Formula; Symmetry; Case; Theory; Remark; Ionization potential (IP) [eV]
Sr2TmSbO6; P21/c; (001) surface, ending in 2 O over TmSb, from the bulk band edges; HSE06; 4f levels left out; 6.62
CuScAs2O7; C2; (001) face, outermost layer a half-occupied layer of O, subsurface As, from the bulk band edges; HSE06; -; 7.41
Ba3SiI2; Fddd; (010) face, outermost layer Ba, subsurface BaSiI2, from the bulk band edges; HSE06; -; 2.69
MgNiO3; R-3; (10-14) face, outermost layer O, subsurface 2 O, from the bulk band edges; HSE06; -; 8.52
AgHgPS4; Pc; (10-1) face, outermost layer S, subsurface AgHgP, from the bulk band edges; HSE06; -; 6.94
Ag2CdZn3Ga2S8; P1; (010) surface, ending in AgS over GaS, from the bulk band edges; HSE06; -; 6.75
dicopper sulfate; Fddd; (111) face, outermost layer Cu, subsurface O, from the bulk band edges; HSE06; -; 6.02
MgHg2CdS4; I-42m; (110) face, outermost layer Hg2S2, subsurface MgCdS2, from the bulk band edges; HSE06; -; 6.79